| crystal | symmetry | system | functional | remark | result |
|---|---|---|---|---|---|
| Pd<sub>5</sub>Al<sub>6</sub> | C2/m | - | PBEsol | - | electronic DOS in a window of about ±0.4 eV centered on the Fermi energy 0.320 states/eV per atom |
| CaInO<sub>2</sub>Cl | C2/m | (1 0 0) face, film thickness 21.6 Å | vdW-DF-cx | doubtful: it includes the strain energy of another functional's geometry | surface energy per unit area 0.9 J m⁻² |
| Ti3Rh2Pd | P4/mmm | (101) surface, 11.2 Å film | HSE12s | - | computed E<sub>gap</sub> 0.0 eV |
| Zr<sub>4</sub>FeCu<sub>3</sub> | P4/mmm | (1 1 0) face, film thickness 11.3 Å | PBEsol | - | computed E<sub>gap</sub> 0.0 eV |
| SrNi<sub>2</sub>Si<sub>2</sub> | I4/mmm | (1 0 1) face, film thickness 7.5 Å | LDA | - | computed E<sub>gap</sub> 0.0 eV |
| CuRe<sub>2</sub>Co<sub>3</sub>Si<sub>3</sub> | Amm2 | - | PBEsol | - | electronic DOS in a window of about ±0.4 eV centered on the Fermi energy 0.923 states/eV per atom |
| Al5NAs4 | Cm | neutral As-on-Al antisite (site 2 of 5), 50-atom cell, from the pure elements | optB86b-vdW | doubtful: it includes the strain energy of another functional's geometry | formation energy E<sub>f</sub> 2.4 eV |
| CsRbIn<sub>2</sub>Br<sub>4</sub> | C2 | - | PBEsol | - | computed E<sub>gap</sub> 2.1 eV |